Relaxed structures from a DFT study of interstitial H near the interface of SiO2 on Si(001) (model 2)

They can include metastable forms and reference structures, such as a clean host or a free molecule. Learned potentials proposed many of the starting structures, and made any amorphous part.

A periodic cell (H7O84Si167, net moment 1 μB), relaxed in r2SCAN:
258
Lattice="12.1738 0 0 0 12.1738 0 0.0833 -0.0539 29.9199" pbc="T T T"
H 12.111 8.169 0.07
Si 9.059 6.943 0.223
Si 7.016 10.739 0.548
Si 4.097 5.236 0.681
O 7.841 7.926 0.676
Si 0.927 0.397 0.823
O 8.592 5.567 0.937
H 3.519 1.224 1.122
Si 10.05 2.999 1.099
O 3.842 6.786 1.072
Si 11.153 7.747 1.107
Si 4.904 1.752 1.229
Si 0.014 4.089 1.234
O 2.033 11.41 1.157
Si 10.899 11.634 1.265
O 2.97 9.088 1.901
Si 7.302 8.835 1.952
Si 6.134 0.043 2.224
Si 8.721 4.581 2.241
Si 1.122 2.323 2.307
Si 4.724 3.747 2.385
Si 3.524 7.638 2.429
Si 9.907 1.14 2.489
Si 12.04 6.058 2.479
Si 10.98 9.648 2.477
Si 2.499 10.553 2.47
Si 6.726 4.265 3.548
Si 5.573 7.991 3.518
Si 7.915 0.655 3.646
Si 9.017 9.183 3.632
Si 4.339 11.487 3.629
Si 2.943 2.994 3.693
Si 1.78 6.665 3.72
Si 10.257 5.449 3.833
Si 0.621 10.214 3.842
Si 11.633 1.802 3.883
Si 6.115 6.119 4.911
Si 3.662 1.153 4.992
Si 7.293 2.47 5.005
Si 4.922 9.704 5.03
Si 8.475 10.988 5.03
Si 2.375 4.826 5.066
Si 9.621 7.342 5.055
Si 0.031 12.098 5.142
Si 10.956 3.644 5.168
Si 1.203 8.419 5.181
Si 4.274 5.472 6.322
Si 1.875 0.554 6.433
Si 5.471 1.822 6.367
Si 9.097 3.025 6.441
Si 7.841 6.698 6.42
Si 11.48 7.88 6.446
Si 3.083 9.083 6.415
Si 6.688 10.352 6.418
Si 10.317 11.536 6.418
Si 0.598 4.26 6.5
Si 4.862 3.653 7.732
Si 6.081 0.003 7.755
Si 9.724 1.187 7.784
Si 1.228 2.388 7.789
Si 8.487 4.866 7.778
Si 12.121 6.08 7.829
Si 3.66 7.263 7.761
Si 7.264 8.527 7.785
Si 10.912 9.722 7.793
Si 2.459 10.907 7.785
Si 7.909 0.569 9.132
Si 11.566 1.775 9.149
Si 3.041 3.037 9.13
Si 6.674 4.238 9.135
Si 1.808 6.71 9.135
Si 5.447 7.909 9.144
Si 9.091 9.116 9.15
Si 0.591 10.329 9.125
Si 4.27 11.56 9.125
Si 10.302 5.455 9.173
Si 3.644 1.194 10.491
Si 7.276 2.379 10.477
Si 10.929 3.602 10.496
Si 2.405 4.872 10.477
Si 6.087 6.089 10.482
Si 9.707 7.309 10.511
Si 1.188 8.533 10.514
Si 4.852 9.751 10.501
Si 8.518 10.939 10.528
Si 12.173 12.122 10.538
Si 9.099 2.952 11.835
Si 0.569 4.275 11.843
Si 4.255 5.471 11.807
Si 1.842 0.575 11.886
Si 5.465 1.764 11.857
Si 7.893 6.712 11.868
Si 11.518 7.934 11.883
Si 3.007 9.195 11.854
Si 6.677 10.351 11.864
Si 10.355 11.493 11.927
Si 4.865 3.622 13.147
Si 8.463 4.804 13.117
Si 3.638 7.333 13.1
Si 9.709 1.146 13.248
Si 1.223 2.445 13.161
Si 12.047 6.087 13.208
Si 7.327 8.575 13.238
Si 6.029 12.12 13.277
Si 10.953 9.69 13.382
Si 2.429 10.958 13.35
Si 1.792 6.743 14.389
Si 11.585 1.837 14.504
Si 3.069 3.02 14.503
Si 6.677 4.214 14.506
Si 10.171 5.443 14.546
Si 5.447 7.942 14.473
Si 7.864 0.515 14.617
Si 9.094 9.128 14.759
Si 0.61 10.377 14.778
Si 4.271 11.493 14.769
Si 2.508 4.961 15.683
Si 6.125 6.12 15.751
Si 7.386 2.435 15.869
Si 10.949 3.649 15.855
Si 9.105 7.046 15.947
Si 12.153 0.166 16.046
Si 3.666 1.276 15.977
H 10.995 7.323 16.047
Si 1.489 8.481 15.959
Si 4.973 9.579 16.124
Si 8.51 10.993 16.172
O 7.565 6.621 16.435
Si 0.633 4.501 17.002
Si 4.144 5.995 17.05
Si 12.014 7.429 17.139
Si 5.562 1.972 17.219
Si 9.333 2.599 17.219
Si 10.107 0.275 17.273
Si 3.401 8.266 17.321
Si 1.802 0.908 17.369
Si 6.819 9.963 17.563
O 0.178 5.943 17.705
O 5.309 3.318 18.1
H 2.167 11.944 18.249
O 6.016 0.835 18.28
O 11.358 8.258 18.34
Si 1.468 2.988 18.545
O 9.1 3.349 18.684
Si 4.268 4.384 18.73
O 3.073 8.557 18.912
Si 6.032 11.588 19.039
O 2.895 3.587 19.09
O 9.848 10.159 19.24
O 8.901 7.777 19.33
Si 7.355 8.357 19.328
Si 10.467 11.643 19.431
O 6.299 7.113 19.5
Si 10.277 8.63 19.461
O 4.537 11.335 19.63
O 0.47 2.911 19.821
O 12.045 11.647 19.867
O 4.902 4.938 20.109
Si 8.892 3.193 20.286
O 7.059 11.685 20.294
Si 2.986 8.329 20.516
O 7.874 1.974 20.568
H 7.206 9.162 20.562
O 9.643 0.081 20.688
Si 5.421 6.365 20.659
O 2.323 0.007 20.795
O 1.489 7.868 20.923
O 11.035 8.562 20.872
O 10.31 2.871 20.987
O 8.252 4.494 21.013
O 4.122 7.275 21.007
Si 3.658 11.265 20.982
Si 8.11 0.455 21.069
Si 11.892 2.719 21.23
Si 0.748 12.069 21.177
O 3.25 9.732 21.258
Si 12.232 7.848 21.684
O 0.158 1.268 21.785
O 11.766 6.307 21.783
O 6.335 6.006 21.954
O 4.555 11.751 22.226
O 0.134 3.796 22.343
Si 7.345 4.787 22.338
O 0.659 10.933 22.294
H 7.929 0.314 22.515
O 6.57 3.423 22.776
Si 12.028 5.25 22.964
O 0.102 8.582 23.139
O 8.246 5.213 23.619
Si 12.222 10.153 23.551
O 1.165 5.762 23.735
Si 4.593 0.008 23.779
O 4.958 1.575 23.792
O 10.714 10.702 23.789
O 10.818 5.298 24.018
Si 6.116 2.636 24.12
O 3.135 11.89 24.42
Si 9.439 4.775 24.632
O 5.709 11.385 24.619
O 9.569 3.16 24.733
O 7.346 1.839 24.83
O 8.207 10.63 24.776
O 0.971 10.427 24.861
O 3.242 5.184 25.04
O 5.603 6.345 24.97
O 6.324 8.868 24.96
Si 9.732 11.073 25.024
O 5.509 3.732 25.13
O 9.681 0.518 25.222
Si 1.659 5.38 25.21
Si 8.851 1.897 25.441
Si 6.726 10.383 25.351
Si 4.751 5.086 25.526
Si 2.381 10.942 25.485
O 0.975 3.957 25.626
Si 6.054 7.592 25.893
O 3.322 9.686 25.881
O 9.221 5.434 26.099
O 1.285 6.601 26.212
O 10.308 10.161 26.228
O 2.906 2.424 26.599
O 7.392 7.23 26.723
O 0.445 1.536 26.828
Si 1.371 2.891 26.789
O 2.129 11.721 26.876
O 8.781 2.212 27.023
O 4.871 7.903 26.952
O 6.665 10.537 26.982
O 4.735 5.165 27.142
H 3.622 2.658 27.2
Si 8.287 6.011 27.288
Si 3.735 8.987 27.293
O 12.017 8.487 27.506
Si 1.094 7.418 27.6
Si 11.121 9.856 27.58
Si 0.896 0.208 27.677
O 7.31 4.805 27.782
O 2.428 8.286 27.936
O 11.994 11.193 27.866
O 5.428 2.917 28.097
O 1.122 3.679 28.163
Si 5.774 4.507 28.176
O 5.499 0.292 28.271
O 4.41 10.055 28.321
Si 5.827 10.864 28.361
O 9.275 0.136 28.501
Si 8.875 1.706 28.539
O 9.155 6.586 28.535
O 0.922 6.27 28.748
O 9.993 9.768 28.766
Si 5.86 1.669 29.052
O 1.276 0.72 29.171
O 7.455 1.813 29.299
Si 1.305 4.776 29.313
O 9.876 2.633 29.407
O 5.491 5.121 29.635
Si 9.384 11.077 29.59
O 2.88 4.702 29.756

A periodic cell (H7O84Si167, charge +1), relaxed in r2SCAN:
258
Lattice="12.1738 0 0 0 12.1738 0 0.0833 -0.0539 29.9199" pbc="T T T"
H 12.124 8.18 0.062
Si 9.064 6.952 0.208
Si 7.023 10.748 0.54
Si 4.106 5.249 0.668
O 7.848 7.936 0.666
Si 0.931 0.408 0.818
O 8.6 5.579 0.931
H 3.522 1.232 1.127
Si 10.058 3.009 1.089
O 3.862 6.799 1.062
Si 11.16 7.755 1.091
O 2.041 11.423 1.147
Si 4.908 1.76 1.219
Si 0.022 4.097 1.217
Si 10.906 11.643 1.259
Si 7.311 8.844 1.94
O 2.982 9.098 1.892
Si 6.143 0.054 2.213
Si 8.729 4.59 2.229
Si 1.129 2.334 2.298
Si 4.733 3.758 2.372
Si 3.536 7.648 2.417
Si 9.917 1.15 2.481
Si 12.048 6.066 2.464
Si 10.989 9.654 2.465
Si 2.509 10.563 2.456
Si 6.734 4.271 3.535
Si 5.584 7.999 3.508
Si 7.926 0.659 3.635
Si 9.027 9.187 3.621
Si 4.349 11.496 3.616
Si 2.953 3.003 3.68
Si 1.79 6.672 3.705
Si 10.267 5.455 3.821
Si 0.63 10.22 3.828
Si 11.642 1.811 3.874
Si 6.124 6.124 4.898
Si 3.671 1.162 4.977
Si 7.305 2.474 4.989
Si 9.632 7.347 5.043
Si 4.933 9.712 5.016
Si 8.486 10.991 5.018
Si 2.386 4.834 5.052
Si 0.042 12.103 5.127
Si 10.965 3.652 5.159
Si 1.216 8.426 5.168
Si 5.486 1.823 6.348
Si 4.285 5.476 6.309
Si 1.885 0.56 6.418
Si 9.107 3.028 6.428
Si 7.851 6.701 6.407
Si 11.493 7.883 6.431
Si 3.097 9.089 6.403
Si 6.699 10.356 6.405
Si 10.33 11.537 6.402
Si 0.61 4.266 6.486
Si 6.092 0.007 7.741
Si 4.883 3.653 7.712
Si 3.674 7.268 7.747
Si 9.735 1.187 7.765
Si 1.238 2.393 7.773
Si 8.497 4.87 7.765
Si 12.136 6.086 7.816
Si 7.273 8.529 7.772
Si 10.928 9.723 7.78
Si 2.472 10.915 7.772
Si 7.92 0.572 9.115
Si 11.574 1.774 9.129
Si 3.068 3.026 9.103
Si 6.687 4.242 9.126
Si 1.825 6.712 9.121
Si 5.458 7.911 9.135
Si 9.101 9.12 9.13
Si 0.609 10.329 9.112
Si 4.282 11.563 9.115
Si 10.315 5.458 9.156
Si 2.448 4.861 10.437
Si 3.652 1.193 10.485
Si 7.297 2.382 10.464
Si 10.938 3.603 10.473
Si 6.103 6.093 10.477
Si 9.722 7.315 10.488
Si 1.205 8.529 10.507
Si 4.855 9.752 10.49
Si 8.52 10.939 10.508
Si 12.181 12.123 10.516
Si 5.488 1.763 11.842
Si 9.109 2.971 11.832
Si 0.623 4.235 11.776
Si 4.274 5.471 11.809
Si 6.674 10.362 11.846
Si 1.851 0.542 11.875
Si 7.91 6.735 11.856
Si 11.526 7.943 11.863
Si 3.022 9.189 11.863
Si 10.353 11.507 11.894
Si 1.247 2.418 13.133
Si 4.896 3.627 13.142
Si 8.497 4.847 13.114
Si 12.146 6.059 13.096
Si 3.653 7.318 13.122
Si 9.725 1.156 13.234
Si 7.337 8.594 13.22
Si 6.024 12.123 13.268
Si 10.948 9.715 13.353
Si 2.415 10.927 13.369
Si 10.353 5.33 14.421
Si 1.792 6.729 14.394
Si 11.63 1.775 14.492
Si 3.104 2.972 14.479
Si 6.739 4.235 14.538
Si 5.484 7.992 14.517
Si 7.851 0.582 14.587
Si 9.039 9.324 14.729
Si 0.577 10.324 14.79
Si 4.266 11.478 14.761
Si 2.449 4.883 15.62
Si 5.713 6.003 15.633
Si 11.007 3.577 15.83
Si 7.395 2.455 15.89
O 9.138 8.13 15.859
Si 3.668 1.244 15.982
Si 1.223 8.359 16.003
Si 12.148 0.112 16.052
Si 9.812 6.674 16.194
Si 4.882 9.574 16.163
Si 8.448 11.11 16.173
Si 0.682 4.362 17.034
H 8.843 5.922 17.047
Si 3.946 5.989 17.1
Si 5.559 1.974 17.213
Si 9.356 2.62 17.217
Si 10.099 0.307 17.282
Si 11.81 7.153 17.294
Si 3.208 8.273 17.321
Si 1.822 0.789 17.381
Si 6.776 9.98 17.564
O 0.355 5.78 17.829
O 5.315 3.361 18.035
H 2.219 11.783 18.192
O 6.005 0.867 18.304
Si 1.506 2.841 18.569
O 11.454 7.998 18.622
O 9.142 3.385 18.671
Si 4.239 4.339 18.734
O 2.984 8.56 18.921
Si 6.007 11.609 19.049
O 2.927 3.465 19.112
O 10.016 10.129 19.091
O 8.888 7.844 19.395
Si 7.335 8.397 19.365
Si 10.506 11.638 19.417
O 6.289 7.137 19.493
Si 10.309 8.62 19.555
O 4.513 11.361 19.63
O 0.478 2.826 19.816
O 12.072 11.711 19.873
O 4.885 4.952 20.072
Si 8.912 3.188 20.271
O 7.041 11.68 20.295
O 7.912 1.944 20.499
Si 2.941 8.341 20.535
Si 5.402 6.375 20.645
H 7.142 9.202 20.59
O 9.629 -0.022 20.679
O 2.327 0.033 20.824
O 10.319 2.839 20.976
O 8.255 4.479 20.996
O 4.089 7.273 20.977
O 1.449 7.917 20.98
O 10.975 8.679 21.016
Si 3.656 11.279 20.999
Si 8.117 0.438 21.054
Si 11.9 2.709 21.239
Si 0.755 12.089 21.213
O 3.256 9.742 21.254
O 0.162 1.278 21.847
O 11.716 6.367 21.802
Si 12.197 7.906 21.758
O 6.324 5.994 21.923
O 4.57 11.747 22.233
O 0.14 3.846 22.285
Si 7.345 4.783 22.32
O 0.659 10.924 22.297
H 7.936 0.344 22.502
O 6.579 3.414 22.752
Si 12.016 5.279 22.949
O 0.109 8.604 23.224
O 8.246 5.224 23.594
Si 12.22 10.188 23.586
O 1.158 5.783 23.715
Si 4.598 0.021 23.784
O 4.953 1.589 23.773
O 10.714 10.746 23.794
O 10.817 5.287 24.011
Si 6.113 2.646 24.108
O 3.137 11.91 24.419
Si 9.43 4.785 24.621
O 5.712 11.409 24.633
O 9.549 3.17 24.729
O 7.333 1.846 24.826
O 8.206 10.643 24.77
O 0.963 10.491 24.89
O 3.241 5.208 25.015
O 5.604 6.361 24.958
O 6.317 8.886 24.952
Si 9.726 11.094 25.031
O 5.508 3.754 25.101
O 9.669 0.536 25.236
Si 1.657 5.399 25.19
Si 8.835 1.911 25.445
Si 6.727 10.396 25.352
Si 4.747 5.103 25.509
Si 2.39 10.976 25.501
O 0.973 3.975 25.605
Si 6.05 7.608 25.885
O 3.319 9.708 25.884
O 9.212 5.457 26.079
O 1.286 6.618 26.196
O 10.305 10.175 26.227
O 2.917 2.454 26.549
O 7.388 7.251 26.717
O 0.453 1.554 26.817
Si 1.38 2.907 26.763
O 4.864 7.912 26.94
O 2.156 11.755 26.894
O 8.762 2.231 27.025
O 6.673 10.54 26.984
O 4.729 5.168 27.125
H 3.625 2.649 27.173
Si 8.282 6.028 27.275
Si 3.733 8.998 27.29
O 12.02 8.5 27.496
Si 1.095 7.43 27.587
Si 11.129 9.871 27.572
Si 0.902 0.231 27.673
O 7.307 4.819 27.763
O 2.428 8.296 27.932
O 12.006 11.208 27.853
O 5.436 2.921 28.082
O 1.148 3.691 28.143
Si 5.773 4.514 28.156
O 5.504 0.297 28.266
O 4.415 10.058 28.323
Si 5.83 10.87 28.357
O 9.28 0.149 28.495
Si 8.873 1.718 28.537
O 9.154 6.595 28.523
O 0.921 6.278 28.733
O 10.005 9.782 28.764
Si 5.863 1.677 29.042
O 1.269 0.745 29.17
O 7.457 1.817 29.306
Si 1.312 4.787 29.295
O 9.878 2.644 29.401
O 5.495 5.126 29.619
Si 9.39 11.09 29.581
O 2.881 4.718 29.756

A periodic cell (H7O84Si167, charge -1), relaxed in r2SCAN:
258
Lattice="12.1738 0 0 0 12.1738 0 0.0833 -0.0539 29.9199" pbc="T T T"
H 12.109 8.171 0.061
Si 9.059 6.942 0.213
Si 7.017 10.741 0.545
Si 4.098 5.239 0.674
O 7.84 7.925 0.666
Si 0.926 0.402 0.824
O 8.595 5.565 0.927
H 3.516 1.228 1.113
Si 10.052 3.003 1.098
O 3.845 6.79 1.062
Si 11.153 7.748 1.1
O 2.035 11.414 1.146
Si 4.902 1.754 1.225
Si 0.016 4.091 1.228
Si 10.9 11.636 1.263
Si 7.305 8.834 1.946
O 2.975 9.092 1.888
Si 6.134 0.046 2.219
Si 8.723 4.585 2.237
Si 1.124 2.328 2.306
Si 4.727 3.752 2.378
Si 3.528 7.642 2.421
Si 9.91 1.142 2.486
Si 12.044 6.061 2.473
Si 10.982 9.648 2.472
Si 2.502 10.556 2.461
Si 6.729 4.268 3.543
Si 5.576 7.993 3.512
Si 7.918 0.655 3.64
Si 9.02 9.181 3.627
Si 4.34 11.49 3.624
Si 2.948 2.998 3.69
Si 1.785 6.669 3.714
Si 10.26 5.451 3.829
Si 0.626 10.215 3.835
Si 11.635 1.805 3.881
Si 6.119 6.121 4.907
Si 3.667 1.157 4.988
Si 7.3 2.47 4.998
Si 4.927 9.707 5.025
Si 8.478 10.987 5.024
Si 2.381 4.831 5.063
Si 9.625 7.343 5.053
Si 0.037 12.099 5.136
Si 10.959 3.647 5.167
Si 1.21 8.422 5.178
Si 4.281 5.473 6.322
Si 1.88 0.557 6.429
Si 5.481 1.821 6.36
Si 9.1 3.025 6.439
Si 7.845 6.699 6.418
Si 11.487 7.88 6.442
Si 3.091 9.085 6.413
Si 6.693 10.353 6.415
Si 10.322 11.534 6.41
Si 0.604 4.263 6.495
Si 4.88 3.651 7.726
Si 6.087 0.004 7.754
Si 9.726 1.182 7.777
Si 1.234 2.392 7.784
Si 8.491 4.867 7.777
Si 12.132 6.083 7.827
Si 3.672 7.267 7.762
Si 7.268 8.527 7.784
Si 10.92 9.723 7.788
Si 2.47 10.911 7.782
Si 7.913 0.571 9.133
Si 11.566 1.775 9.139
Si 3.062 3.026 9.115
Si 6.683 4.243 9.143
Si 1.82 6.71 9.133
Si 9.096 9.119 9.143
Si 0.602 10.327 9.117
Si 4.279 11.558 9.129
Si 10.309 5.459 9.167
Si 5.458 7.908 9.153
Si 3.654 1.19 10.494
Si 7.286 2.38 10.483
Si 10.926 3.602 10.487
Si 2.451 4.864 10.453
Si 6.099 6.091 10.501
Si 9.712 7.314 10.504
Si 1.205 8.537 10.515
Si 4.854 9.75 10.509
Si 8.51 10.934 10.527
Si 12.176 12.123 10.522
Si 0.614 4.239 11.778
Si 4.268 5.471 11.831
Si 1.846 0.544 11.879
Si 5.47 1.779 11.863
Si 9.094 2.987 11.854
Si 7.91 6.734 11.882
Si 11.524 7.944 11.866
Si 3.023 9.17 11.876
Si 6.678 10.341 11.879
Si 10.35 11.512 11.905
Si 1.25 2.424 13.135
Si 12.144 6.064 13.104
Si 9.713 1.164 13.243
Si 4.933 3.645 13.175
Si 8.45 4.84 13.157
Si 3.696 7.335 13.152
Si 7.302 8.566 13.274
Si 6.019 12.125 13.268
Si 10.951 9.72 13.359
Si 2.424 10.929 13.364
Si 10.337 5.342 14.415
Si 1.808 6.713 14.373
Si 11.624 1.794 14.49
Si 3.103 2.992 14.465
Si 7.829 0.612 14.597
Si 6.659 4.395 14.603
Si 5.505 7.834 14.584
Si 9.043 9.317 14.733
Si 0.596 10.323 14.79
Si 4.273 11.468 14.767
Si 2.487 4.9 15.641
Si 7.367 2.533 15.839
Si 11 3.599 15.834
O 9.24 8.176 15.901
Si 12.157 0.124 16.039
Si 3.679 1.258 15.96
Si 1.302 8.361 15.982
Si 6.266 6.202 16.069
Si 4.91 9.536 16.114
Si 9.889 6.7 16.204
Si 8.441 11.117 16.156
Si 0.692 4.39 17
Si 4.093 5.952 16.97
H 9.036 5.929 17.142
Si 10.092 0.328 17.247
Si 5.572 1.993 17.198
Si 9.322 2.638 17.18
Si 11.888 7.187 17.261
Si 3.287 8.203 17.288
Si 1.834 0.819 17.363
Si 6.779 9.955 17.534
O 0.382 5.799 17.828
O 5.3 3.305 18.118
O 6.059 0.837 18.229
H 2.212 11.813 18.184
Si 1.512 2.884 18.539
O 11.512 8.036 18.595
O 9.123 3.376 18.662
Si 4.239 4.391 18.694
O 3.011 8.511 18.894
Si 6.019 11.599 19.001
O 2.906 3.534 19.107
O 10.024 10.137 19.075
O 8.929 7.829 19.345
Si 7.376 8.4 19.324
Si 10.504 11.652 19.375
O 6.317 7.169 19.547
Si 10.338 8.623 19.506
O 4.517 11.407 19.606
O 0.478 2.837 19.798
O 12.068 11.717 19.859
O 4.882 4.976 20.065
Si 8.903 3.191 20.254
O 7.031 11.688 20.274
O 7.905 1.953 20.521
Si 2.955 8.333 20.499
H 7.247 9.225 20.548
O 9.63 -0.01 20.649
Si 5.403 6.386 20.645
O 2.326 0.052 20.822
Si 8.115 0.432 21.026
O 10.314 2.862 20.97
O 8.249 4.48 20.996
O 4.1 7.293 21.01
O 1.464 7.911 20.972
O 10.985 8.679 20.986
Si 3.653 11.29 20.959
Si 11.898 2.722 21.208
O 3.242 9.755 21.201
Si 0.749 12.106 21.188
Si 12.205 7.911 21.724
O 0.153 1.291 21.831
O 11.716 6.374 21.801
O 6.307 5.984 21.945
O 4.555 11.732 22.222
O 0.137 3.848 22.277
Si 7.334 4.779 22.31
O 0.655 10.951 22.292
H 7.944 0.314 22.478
O 6.58 3.405 22.76
Si 12.011 5.278 22.935
O 0.111 8.612 23.198
O 8.236 5.213 23.596
Si 12.219 10.191 23.561
O 1.148 5.777 23.72
Si 4.592 0.006 23.764
O 4.954 1.574 23.773
O 10.71 10.742 23.792
O 10.813 5.281 24.007
Si 6.109 2.635 24.103
O 3.137 11.906 24.422
Si 9.424 4.779 24.611
O 5.704 11.392 24.62
O 9.547 3.164 24.733
O 7.325 1.84 24.84
O 8.202 10.633 24.771
O 0.957 10.485 24.878
O 3.232 5.203 25.024
O 5.601 6.348 24.964
O 6.317 8.874 24.955
Si 9.723 11.087 25.024
O 5.491 3.737 25.102
O 9.662 0.528 25.241
Si 1.646 5.392 25.19
Si 6.721 10.388 25.346
Si 8.831 1.906 25.446
Si 4.74 5.091 25.508
Si 2.381 10.969 25.49
O 0.969 3.966 25.612
Si 6.045 7.597 25.886
O 3.309 9.699 25.879
O 9.206 5.449 26.076
O 1.276 6.609 26.201
O 10.299 10.168 26.224
O 2.909 2.445 26.574
O 7.381 7.241 26.724
O 0.449 1.545 26.82
Si 1.372 2.902 26.774
O 4.857 7.906 26.94
O 2.146 11.741 26.89
O 8.767 2.226 27.027
O 6.664 10.537 26.978
O 4.724 5.158 27.126
H 3.623 2.661 27.184
Si 8.279 6.018 27.275
Si 3.727 8.995 27.286
O 12.013 8.494 27.498
Si 1.088 7.423 27.591
Si 11.12 9.865 27.571
Si 0.898 0.221 27.675
O 7.301 4.81 27.764
O 2.421 8.292 27.929
O 11.998 11.201 27.852
O 5.428 2.916 28.087
O 1.125 3.688 28.149
Si 5.767 4.508 28.161
O 5.501 0.293 28.267
O 4.409 10.056 28.317
Si 5.828 10.865 28.358
O 9.274 0.145 28.499
Si 8.87 1.714 28.541
O 9.15 6.585 28.523
O 0.919 6.274 28.738
O 9.995 9.779 28.761
Si 5.857 1.671 29.05
O 1.266 0.733 29.171
O 7.451 1.817 29.302
Si 1.303 4.78 29.306
O 9.873 2.641 29.404
O 5.486 5.124 29.619
Si 9.384 11.085 29.588
O 2.878 4.708 29.748
